Simulation summary

Calculations on WBa2O5 (P4mm) with r²SCAN yield a high-frequency dielectric constant of 3.62, a lowest zone-center optical phonon frequency of 57 cm⁻¹, an ω_max(Γ) with LO–TO splitting of 858 cm⁻¹ and an average frequency ω_avg of the polar lattice vibrations of 125 cm⁻¹.
Calculations on VGaO4 (R3c) with r²SCAN yield a high-frequency dielectric constant of 3.39, a lowest zone-center optical phonon frequency of 35 cm⁻¹ and an ω_max(Γ) with LO–TO splitting of 1045 cm⁻¹.
Measurements on AgBr (Fm-3m) find an electronic permittivity of 4.68 (used in low-temperature polaron analysis). With r²SCAN, we obtain for wurtzite AgBr (P63mc) a high-frequency dielectric constant of 3.96, a lowest zone-center optical phonon frequency of 13 cm⁻¹, an ω_max(Γ) with LO–TO splitting of 139 cm⁻¹ and an average frequency ω_avg of the polar lattice vibrations of 108 cm⁻¹.
Calculations on Al2FeO4 (I4_1/amd) with HSE06, on the structure from r²SCAN+U yield a high-frequency dielectric constant of 3.34.